First-principles data

Compound	Case	Theory	Remark	Result
2×1-reconstructed Si(001) with rebonded SB steps, otherwise H-terminated	reaction SiH2Cl2(g) → SiH2Cl* + Cl* (dissociative adsorption) at two neighbouring rebonded atoms at a step's foot (bare Ge and bare Ge), 4.73 nm² surface cell	transition-state theory on HSE06-D3(BJ)//r2SCAN+rVV10	r2SCAN+rVV10 missed its lab check on barriers	base-10 logarithm of the per-site rate (s⁻¹, per free site) of barrier crossing from the gas at 1 Torr and 400 °C 4.0; base-10 logarithm of the per-site rate (s⁻¹, per free site) of barrier crossing from the gas at 1 Torr and 600 °C 3.5; base-10 logarithm of the per-site rate (s⁻¹, per free site) of barrier crossing from the gas at 1 Torr and 800 °C 3.2; base-10 logarithm of the per-site rate (s⁻¹, per free site) of barrier crossing from the gas at 1 Torr and 1000 °C 3.0; base-10 logarithm of the rate constant (s⁻¹) at 400 °C, with the adsorbed state as the initial state 10.6; base-10 logarithm of the rate constant (s⁻¹) at 600 °C, with the adsorbed state as the initial state 10.9
H-covered Si(001)-2×1	reaction SnCl4(g) + H* → SnCl3* + HCl(g) (exchange with a surface group; the two bonds swap partners) at a surface Si atom, 2.36 nm² cell	transition-state theory on rev-vdW-DF2//r2SCAN+rVV10	not checked against measurements; a higher saddle may lie on the way; other bonds change too	base-10 logarithm of the per-site rate (s⁻¹, per free site) of barrier crossing from the gas at 1 Torr and 400 °C -2.4; base-10 logarithm of the per-site rate (s⁻¹, per free site) of barrier crossing from the gas at 1 Torr and 600 °C -1.3; base-10 logarithm of the per-site rate (s⁻¹, per free site) of barrier crossing from the gas at 1 Torr and 800 °C -0.6; base-10 logarithm of the per-site rate (s⁻¹, per free site) of barrier crossing from the gas at 1 Torr and 1000 °C -0.1; base-10 logarithm of the rate constant (s⁻¹) at 400 °C, with the adsorbed state as the initial state 6.5; base-10 logarithm of the rate constant (s⁻¹) at 600 °C, with the adsorbed state as the initial state 8.0
α-quartz SiO2(0001) with 9.7 geminal silanols per nm²	etch step (*O)2SiF2 + H2S(g) → (*O)SiF2(SH) + *OH (H2S breaking the Si-O back bond), 1.44 nm² cell	transition-state theory on r2SCAN+rVV10	this method missed its lab check on barriers; a higher saddle may lie on the way	log10 reaction rate (s⁻¹ per free site, from gas, 1 Torr, 25 °C) -24.2; log10 reaction rate (s⁻¹ per free site, from gas, 1 Torr, 250 °C) -13.2; log10 reaction rate (s⁻¹ per free site, from gas, 1 Torr, 600 °C) -7.2; log10 of the forward rate constant (s⁻¹) at 25 °C, starting from the adsorbed reactant -21.7; log10 of the forward rate constant (s⁻¹) at 250 °C, starting from the adsorbed reactant -7.6; log10 of the forward rate constant (s⁻¹) at 600 °C, starting from the adsorbed reactant 0.0
β-Si3N4(0001) with 6.0 × 10¹⁴ NH2/cm² and 6.0 × 10¹⁴ NH/cm²	etch step (*N)2(*NH)SiF + HF(g) → (*N)2SiF2···*NH2 (HF adding across the Si-N back bond (to *NH); biaxially strained by +4%), 1.62 nm² surface cell	transition-state theory on r2SCAN+rVV10	this method missed its lab check on barriers; a higher saddle may lie on the way	log10 reaction rate (s⁻¹ per free site, from gas, 1 Torr, 250 °C) -2.3; log10 reaction rate (s⁻¹ per free site, from gas, 1 Torr, 600 °C) -0.4; log10 of the forward rate constant (s⁻¹) at 25 °C, starting from the adsorbed reactant -7.8; log10 of the forward rate constant (s⁻¹) at 250 °C, starting from the adsorbed reactant 0.9; log10 of the forward rate constant (s⁻¹) at 600 °C, starting from the adsorbed reactant 5.5